First-principles data

Compound & Symmetry & Functional & Lowest optical phonon at the zone centre (negative if imaginary) [cm⁻¹] \\
\hline
orthorhombic LiTi$_{2}$N$_{3}$ & Cmcm, No. 63 & PET-OMAD-S (machine-learned potential) & 204.1 \\